Computed values

With CCSD(T)//ωB97X-D3(BJ), we obtain for the gas-phase ion-pair formation e⁻ + SiMe3(NEt2) → SiMe2(NEt2)⁺ + CH3⁻ + e⁻ (remark: not checked against measurements) a 0 K thermochemical threshold energy of 9.12 eV.

With r2SCAN-D4//ωB97X-D3(BJ), we obtain for electron-impact ion-pair formation from gas-phase MgF(NH<sub>2</sub>) giving Mg(NH<sub>2</sub>)⁺ and F⁻ (remark: not checked against measurements) a 0 K thermochemical threshold energy of 9.85 eV.

With ωB97M-V//ωB97X-D3(BJ), we obtain for the gas-phase dissociative electron attachment e⁻ + PHEt → PEt + H⁻ (remark: not checked against measurements) a 0 K thermochemical threshold energy of 2.50 eV.

Calculations on the gas-phase dissociative ionization e⁻ + Si(iBu)Cl2 → SiCl2 + iBu⁺ (rearranged) + 2 e⁻ with r2SCAN-D4//ωB97X-D3(BJ) (remark: not checked against measurements) yield a 0 K thermochemical threshold energy of 8.50 eV.

Calculations on the gas-phase reaction e + WF<sub>4</sub>Cl<sub>2</sub> → WF<sub>4</sub>Cl + Cl⁺ + 2e with PBE0-D3(BJ)//ωB97X-D3(BJ) (remark: not checked against measurements) yield a 0 K thermochemical threshold energy of 15.94 eV.

With ωB97M-V//ωB97X-D3(BJ), we obtain for the CH<sub>2</sub>CCl⁻ + H dissociation channel of electron attachment to an isolated C<sub>2</sub>H<sub>3</sub>Cl molecule (parent molecule: chloroethylene) (remark: not checked against measurements) a 0 K thermochemical threshold energy of 2.88 eV.

Calculations on the gas-phase ion-pair formation e⁻ + Hf(CH2tBu)Cl3 → Hf(CH2tBu)Cl2⁺ (rearranged) + Cl⁻ + e⁻ with B2GP-PLYP-D3(BJ)//ωB97X-D3(BJ) (remark: not checked against measurements) yield a 0 K thermochemical threshold energy of 7.97 eV.

With ωB97M-V//ωB97X-D3(BJ), we obtain for the gas-phase dissociative ionization e⁻ + Ga(OEt)3 → Ga(OEt)2 + OEt⁺ (rearranged) + 2 e⁻ (remark: not checked against measurements) a 0 K thermochemical threshold energy of 9.97 eV.

With B2GP-PLYP-D3(BJ)//ωB97X-D3(BJ), we obtain for the gas-phase dissociative electron attachment e⁻ + TiEt → Ti + C2H5⁻ (remark: not checked against measurements; a ground state's spin is unsure) a 0 K thermochemical threshold energy of 2.08 eV.

Calculations on the gas-phase dissociative ionization e⁻ + OH → O⁺ + H + 2 e⁻ with CCSD(T)//ωB97X-D3(BJ) (remark: not checked against measurements) yield a 0 K thermochemical threshold energy of 17.85 eV.

Calculations on the gas-phase dissociative electron attachment e⁻ + SnMe2Et → SnMeEt⁻ + CH3 with CCSD(T)//ωB97X-D3(BJ) (remark: not checked against measurements) yield a 0 K thermochemical threshold energy of 0.85 eV.

Calculations on the gas-phase dissociative electron attachment e⁻ + SiMe(NHMe) → SiMe⁻ + NHMe with ωB97M-V//ωB97X-D3(BJ) (remark: not checked against measurements) yield a 0 K thermochemical threshold energy of 3.64 eV.

With B2GP-PLYP-D3(BJ)//ωB97X-D3(BJ), we obtain for the gas-phase ion-pair formation e⁻ + InCp → In⁺ + Cp⁻ + e⁻ (remark: not checked against measurements) a 0 K thermochemical threshold energy of 7.23 eV.

With B2GP-PLYP-D3(BJ)//ωB97X-D3(BJ), we obtain for the SiH<sub>2</sub>Br⁻ + Cl dissociation channel of electron attachment to an isolated SiH<sub>2</sub>ClBr molecule (remark: not checked against measurements) a 0 K thermochemical threshold energy of 2.71 eV.

With r2SCAN-D4//ωB97X-D3(BJ), we obtain for the gas-phase dissociative electron attachment e⁻ + RhCp(py) → Rh(py) + Cp⁻ (py: pyridine) (remark: not checked against measurements) a 0 K thermochemical threshold energy of 2.15 eV.

With r2SCAN-D4//ωB97X-D3(BJ), we obtain for the gas-phase dissociative electron attachment e⁻ + RuCp(SiH3)(CO)2 → RuCp(SiH3)(CO)⁻ (rearranged) + CO (remark: not checked against measurements) a 0 K thermochemical threshold energy of 0.76 eV.

Calculations on the gas-phase dissociative ionization e⁻ + InMeF2 → InF2 + CH3⁺ + 2 e⁻ with r2SCAN-D4//ωB97X-D3(BJ) (remark: not checked against measurements) yield a 0 K thermochemical threshold energy of 12.59 eV.

With B2GP-PLYP-D3(BJ)//ωB97X-D3(BJ), we obtain for e + Pt(PF<sub>3</sub>)<sub>2</sub> → PF<sub>3</sub> + Pt(PF<sub>3</sub>)+ + 2e (dissociative ionization, gas phase) (remark: not checked against measurements) a 0 K thermochemical threshold energy of 10.83 eV.

Calculations on the gas-phase reaction e + MoO<sub>2</sub>Cl<sub>2</sub> → MoO<sub>2</sub>Cl + Cl⁺ + 2e with B2GP-PLYP-D3(BJ)//ωB97X-D3(BJ) (remark: not checked against measurements) yield a 0 K thermochemical threshold energy of 17.25 eV.

Calculations on gas-phase dissociative attachment (e + Cu(C<sub>2</sub>H<sub>4</sub>) → C<sub>2</sub>H<sub>4</sub> + Cu⁻) with ωB97M-V//ωB97X-D3(BJ) (remark: not checked against measurements) yield a 0 K thermochemical threshold energy of -0.87 eV.

With PBE0-D3(BJ)//ωB97X-D3(BJ), we obtain for the gas-phase dissociative ionization e⁻ + OMCTS → C7H21O4Si4 (SMILES C[Si]1O[Si](C)(C)O[Si](C)(C)O[Si](C)(C)O1) + CH3⁺ + 2 e⁻ (parent molecule: octamethylcyclotetrasiloxane) (remark: not checked against measurements) a 0 K thermochemical threshold energy of 13.95 eV.

Calculations on O-atom loss on electron ionization of gaseous MnO<sub>2</sub>F (products: MnOF⁺ + O + 2 e⁻) with ωB97M-V//ωB97X-D3(BJ) (remark: not checked against measurements; unsure, as CCSD(T) disagrees; a ground state's spin is unsure; spin-contaminated) yield a 0 K thermochemical threshold energy of 13.57 eV.

With r2SCAN-D4//ωB97X-D3(BJ), we obtain for the gas-phase dissociative electron attachment e⁻ + ZnMe2(PMe3) → ZnMe(PMe3)⁻ (as loosely held pieces) + CH3 (remark: not checked against measurements) a 0 K thermochemical threshold energy of 2.30 eV.

Calculations on the electron-attachment-induced cleavage of vapor-phase RhCl2Br into neutral RhClBr and the atomic chlorine anion with r2SCAN-D4//ωB97X-D3(BJ) (remark: not checked against measurements; a ground state's spin is unsure) yield a 0 K thermochemical threshold energy of -1.19 eV.